Computed values

B1 Ir3 Sc1 (space group Pm3̄m, No. 221)
functional: DFT (r2SCAN)
work of adhesion to Cu(111) by r2SCAN: 3.08 J/m²
wetting ratio with Cu(111) by r2SCAN: 0.983